Computed values

At the r2SCAN meta-GGA level, Ta4Nb3Zn [P4/mmm] shows a PDOS(E$_{F}$) of tantalum 5d orbitals per eV per atom of Ta of 1.01, a PDOS(E$_{F}$) of niobium 4d orbitals per eV per atom of Nb of 1.13 and a PDOS(E$_{F}$) of zinc 3d orbitals per eV per atom of Zn of 0.028.

At the r2SCAN+U level, monoclinic CrMgMn$_{3}$O$_{8}$ [#8] shows a θ$_{CW}$ of 79 K.

At the r2SCAN meta-GGA level, HfTi2Ga [P4/mmm] shows a number of electrons in occupied 4p states per Ga atom of 2.6 and a barycentre of the filled part of the Ga 4p band referenced to the Fermi energy of -2.70 eV.

At the r2SCAN meta-GGA level, rhombohedral Al$_{3}$MnPt$_{4}$ [#166] shows a manganese site moment of 4.10 Bohr magnetons.